DFT (PBEsol) run on tetragonal InAgS2, -1.5% uniaxial strain parallel to [110] finished: strain energy = 0.878 meV/atom, σ (uniaxial, tension positive) = -0.717 GPa
DFT (PBEsol) run on Tl2SnCl6 (space group Fm-3m), +1.5% biaxial strain in the (001) plane finished: strain energy = 0.722 meV/atom, mean in-plane normal stress in the tension-positive convention = 0.343 GPa
PET-OMAD-S (machine-learned potential) run on γ-Sn2Bi2O7, +1% biaxial strain parallel to (110) finished: strain energy = 2.194 meV/atom, mean in-plane normal stress in the tension-positive convention = 2.560 GPa
rigid-ion Morse (force field) run on α-quartz GeO2, -1% uniaxial strain parallel to [0001] finished: strain energy = 0.190 meV/atom, σ (uniaxial, tension positive) = -0.374 GPa
GFN1-xTB (tight binding) run on W (space group Pm-3n), -1% uniaxial strain parallel to [110] finished: strain energy = 0.594 meV/atom, σ (uniaxial, tension positive) = -1.067 GPa
r2SCAN meta-GGA run on Mo2ZnMgO8 (space group P2), strained +0.75% in shear between [010] and [001] finished: strain energy = 0.096 meV/atom, τ = 0.372 GPa
DFT (PBEsol) run on Pd4RhSc5 (space group P4/mmm), +2% biaxial strain parallel to (100) (remark: doubtful) finished: strain energy = 8.021 meV/atom
r2SCAN meta-GGA run on monoclinic Cu2GeS3 (space group Cc), +3.38% shear strain between [001] and [010] finished: strain energy = 2.567 meV/atom, τ = 1.331 GPa